[DFT (LDA)] Cl₈Sc₅ [C2/m], ultrathin sheet, layer count 1: workfunction = 3.68 eV
[DFT (PBEsol)] CN₂Ti₃ (001) [Immm], 13.5 Å thin film: workfunction = 3.00 eV
[DFT (PBEsol)] GeSb₂Te₄, point defect Cd_Sb (site 1 of 2) in a sheet, sublattice concentration 1/8 (remark: doubtful): workfunction = 5.04 eV
[DFT (PBE)] hexagonal MoP (112̄0), 8.0 Å thin film: workfunction = 4.55 eV
[PW91] Si₄TaTi (100) [Pmma], 5.3 Å thin film: workfunction = 4.41 eV
[DFT (PBEsol)] CaSn [Cmcm], (010) surface, 16.9 Å film: workfunction = 2.57 eV
[DFT (PBE)] Ti3O5 [Cmcm], (001) surface, 9.7 Å film: workfunction = 2.92 eV
[r2SCAN+rVV10] δ′-NbN [P63/mmc], (10-10) surface, 7.7 Å film: workfunction = 3.72 eV [expt.: NbN (phase not stated): work function 3.92 eV]